GaRh3La2 in R-3m by r2SCAN meta-GGA → dip position in the reflection spectrum 490 nm, reflectance at the dip 50 %
LiNa2BN2 in C2/m by r²SCAN shifted to the HSE06 gap → long-wavelength index of refraction 1.80, ε_∞ 3.25, index of refraction at 589 nm 1.85, Δn (long-wavelength limit) 0.213, birefringence Δn at 589 nm 0.231, V_d 27
ZnPtCl6 in C2 by r²SCAN+rVV10 → V/N 22.9 Å³/atom
Mn2CdPbBr8 in P2/m by r²SCAN+U+rVV10 → calculated minimum direct energy gap 2.97 eV, calculated band gap with SOC 2.78 eV
TiVPt2 in P4/mmm by r2SCAN meta-GGA → Ti 3d electron count per atom (filled states) 2.9, occupied Ti 3d band centre relative to E_F -2.42 eV, V 3d electron count per atom (filled states) 3.8, occupied V 3d band centre relative to E_F -1.91 eV, Pt 5d electron count per atom (filled states) 8.9, occupied Pt 5d band centre relative to E_F -4.28 eV
PuRbO3 in Pm-3m by r2SCAN meta-GGA → V/N 15.8 Å³/atom
Al2GaPt5 in Pbam by r2SCAN meta-GGA → N(E_F) including spin-orbit coupling 0.33 per eV per atom
Mn4Na3Te6 in C2/m by r²SCAN+rVV10 → plasma frequency ω_p 1.75 eV, root mean square (RMS) electron velocity on the Fermi surface 3.49 ×10⁵ m/s, ρλ 60.0 ×10⁻¹⁶ Ω m², min. plasma freq. 0.40 eV, plasma frequency along the direction where it is highest 2.19 eV, resistivity–mean free path product along the best axis 38.0 ×10⁻¹⁶ Ω m²